HSE06 on r2SCAN geometries run on amorphous InGaZnO4 of low density (5.53 g/cm³), Ga atom (bonded to 4 O; 3.51 Å from the defect) at an O vacancy (charge +2; the missing O was bonded to 1 In and 2 Ga; nearest metals In at 2.3 Å, Ga at 2.5 Å, Zn at 2.9 Å, Ga at 3.1 Å and Ga at 3.5 Å) (remark: such values missed their lab check; a learned potential made the glass) finished: ⁷¹Ga quadrupolar coupling constant C_Q = 12.7 MHz